[MACE-MPA-0 (machine-learned potential)] Ca3MgTi4O12 (Pm) (remark: doubtful: the cell and its end members may not have kept one structure): formation energy referenced to the Pnma phases of CaTiO3 and MgTiO3 = 11.61 meV atom⁻¹